Computed values

We ran transition-state theory on rev-vdW-DF2//r²SCAN+rVV10 on the reaction HfCl4 → HfCl3* + Cl* at a full inhibitor layer of ethanol (bound by EtOH → C2H5O* + ½ H2; 4.7 per nm²), less one molecule per cell, on Cu(111) (clean surface) (1.48 nm² supercell, gas pressure 10 Pa) (remark: not checked against measurements; the inhibitors move aside, over an unknown barrier; with estimated vibrations) and found that its log10 of the reverse rate constant in s⁻¹ (250 °C) is 11.5.

When the reaction MoCl5 → MoCl5* (between the inhibitors) at a full inhibitor layer of aniline (bound by aniline → C6H6N* + ½ H2; 4.5 per nm²) on bare TiN(100) (1.78 nm² cell, gas at 10 Pa) is calculated with transition-state theory on rev-vdW-DF2//r²SCAN+rVV10 (remark: not checked against measurements; from a constrained structure, not a true saddle; the top may be a constrained point on the way into the layer; with estimated vibrations), the log10 of the reverse rate constant in s⁻¹ (400 °C) is 1.4.

When the reaction Hf(OtBu)4 → C16H35HfO4* + H* (by C-H scission; Hf(OtBu)4 = tetrakis(tert-butoxo)hafnium) at a full inhibitor layer of bis(dimethylamino)dimethylsilane (bound by SiMe2(NMe2)2 → SiC4H12N* + C2H6N*; 1.3 per nm²), less one molecule per cell, on W(110) (clean surface) (1.48 nm² supercell, gas pressure 10 Pa) is calculated with transition-state theory on optB88-vdW//r²SCAN+rVV10 (remark: not checked against measurements; with estimated vibrations), the log10 of the reverse rate constant in s⁻¹ (250 °C) is 2.1 and the log10 of the reaction probability per collision (250 °C) is -7.8.

When the reaction MoO2Cl2 → MoO2Cl* + Cl* at a full inhibitor layer of butylphosphonic acid (bound by BuPO3H2 → PC4H10O3* + ½ H2; 5.7 per nm²) on Ru(0001) (clean surface) (1.57 nm² supercell, gas pressure 10 Pa) is calculated with transition-state theory on rev-vdW-DF2//r²SCAN+rVV10 (remark: not checked against measurements; an inhibitor lifts off the surface, over an unknown barrier; includes a rearrangement of the surface; the inhibitors move aside, over an unknown barrier; the reference layer relaxed to a lower form; the top may be a constrained point on the way into the layer; with estimated vibrations), the log10 of the reverse rate constant in s⁻¹ (400 °C) is 12.1.

We ran transition-state theory on rev-vdW-DF2//r²SCAN+rVV10 on the reaction MoO2Cl2 → MoO2Cl2* (between the inhibitors) at a full inhibitor layer of ethanethiol (bound by EtSH → C2H5S* + ½ H2; 5.9 per nm²) on Mo(110) (clean surface) (1.54 nm² supercell, gas pressure 10 Pa) (remark: not checked against measurements; from a constrained structure, not a true saddle; the inhibitors move aside, over an unknown barrier; the top may be a constrained point on the way into the layer; with estimated vibrations) and found that its log10 of the reverse rate constant in s⁻¹ (400 °C) is -6.8 and its log10 of the reaction probability per collision (400 °C) is -5.5.

When the reaction [C2H3O2]* + MoO2Cl2 → Cl* + [C2H3O2]MoO2Cl* at a full inhibitor layer of acetic acid (bound by AcOH + OH* → C2H3O2* + H2O; 3.9 per nm²) on amorphous Ta2O5 surface with an OH density of 4.7 nm⁻² (1.27 nm² supercell, gas pressure 10 Pa) is calculated with transition-state theory on HSE06-D3(BJ)//r²SCAN+rVV10 (remark: not checked against measurements; a lower path may exist; from a constrained structure, not a true saddle; in the adsorbed product the ligand only bridges to the surface; one patch of a glass that a learned potential made; the reference layer relaxed to a lower form; the slab has a lower form; the top may be a constrained point on the way into the layer; with estimated vibrations), the log10 of the reverse rate constant in s⁻¹ (400 °C) is 12.6.

We ran transition-state theory on r²SCAN+rVV10 on the reaction O-H* + Hf(OtBu)4 → O-Hf(OtBu)3* + tBuOH (Hf(OtBu)4 = tetrakis(tert-butoxo)hafnium) at a full inhibitor layer of butanethiol (bound by BuSH + OH* → C4H9S* + H2O; 3.3 per nm²) on amorphous HfO2 surface with an OH density of 6.7 nm⁻² (1.19 nm² supercell, gas pressure 10 Pa) (remark: not checked against measurements; a surface atom is drawn up, over an unknown barrier; an unconfirmed saddle; one patch of a glass that a learned potential made; with estimated vibrations) and found that its log10 of the reverse rate constant in s⁻¹ (250 °C) is 9.9 and its log10 of the reaction probability per collision (250 °C) is -16.1.

We ran transition-state theory on ωB97M-V//r²SCAN+rVV10 on the reaction O-H* + Ru(cymene)(chd) → O-Ru(cymene)(chd·H)* (Ru(cymene)(chd) = (1,3-cyclohexadiene)(p-cymene)ruthenium) on amorphous Al2O3 surface with an OH density of 7.2 nm⁻² (1.11 nm² supercell, gas pressure 10 Pa) (remark: r2SCAN+rVV10 missed its lab check on sticking probabilities; a lower path may exist; crowded by its periodic images; one patch of a glass that a learned potential made; the saddle may be that of another motion; the slab has a lower form) and found that its log10 of the reverse rate constant in s⁻¹ (250 °C) is 10.9.

We ran transition-state theory on rev-vdW-DF2//r²SCAN+rVV10 on the reaction O-H* + MoCl5 → O-MoCl4* + HCl at a full inhibitor layer of bis(dimethylamino)dimethylsilane (bound by SiMe2(NMe2)2 + H* → SiC4H12N* + C2H7N; 2.0 per nm²) on amorphous TiO2 surface with an OH density of 4.1 nm⁻² (1.46 nm² supercell, gas pressure 10 Pa) (remark: not checked against measurements; one patch of a glass that a learned potential made; with estimated vibrations) and found that its log10 of the reverse rate constant in s⁻¹ (400 °C) is 10.3 and its log10 of the reaction probability per collision (400 °C) is -3.5.

We ran transition-state theory on r²SCAN+rVV10 on the reaction N-H* + WF6 → N-WF5* + HF on amorphous Si3N4 surface with 4.3 NH2 nm⁻² and 4.3 NH nm⁻² (1.16 nm² supercell, gas pressure 10 Pa) (remark: this method missed its lab check on sticking probabilities; its edge-sharing tetrahedra may be unusually reactive; one patch of a glass that a learned potential made; the saddle may be that of another motion; the slab has a lower form) and found that its log10 of the reverse rate constant in s⁻¹ (250 °C) is 12.5 and its log10 of the reaction probability per collision (250 °C) is -0.2.

When the reaction [C5H9N2]* + RuO4 → [C5H9N2]O2RuO2* at a full inhibitor layer of 1,3-dimethylimidazol-2-ylidene (bound by IMe + H* → C5H9N2*; 0.7 per nm²) on methylated a-SiO2 (SiOCH model) with 2.8 Si-CH3 and 1.4 OH per nm² (1.45 nm² supercell, gas pressure 10 Pa) is calculated with transition-state theory on optB88-vdW//r²SCAN+rVV10 (remark: not checked against measurements; a product has no bond to the surface, and might desorb; an unconfirmed saddle; one patch of a glass that a learned potential made; the slab may have a lower form; with estimated vibrations), the log10 of the reverse rate constant in s⁻¹ (250 °C) is 4.5.

When the reaction O-H* + Ru(cymene)(chd) → O-Ru(cymene)(chd·H)* (Ru(cymene)(chd) = (1,3-cyclohexadiene)(p-cymene)ruthenium) on native copper oxide modeled as Cu2O(100) with 5.6 bridging OH nm⁻² (1.43 nm² supercell, gas pressure 10 Pa) is calculated with transition-state theory on r²SCAN+rVV10 (remark: this method missed its lab check on sticking probabilities; a lower path may exist), the log10 of the reverse rate constant in s⁻¹ (250 °C) is 7.4.

We ran transition-state theory on r²SCAN+rVV10 on the reaction N-H* + MoCp2H2 → N-MoH2(C5H5)* + CpH (MoCp2H2 = bis(cyclopentadienyl)dihydridomolybdenum) on AlN(0001), with NH2 on three in four of the top Al atoms and NH3 on the rest (1.00 nm² cell, gas at 10 Pa) (remark: this method missed its lab check on sticking probabilities; other bonds change too; the polar slab has an unscreened field) and found that its log10 of the reverse rate constant in s⁻¹ (250 °C) is 6.5.